DFT results

With optPBE-vdW, we obtain for CaRa3O4 [Cmmm] a bulk modulus of 68 GPa.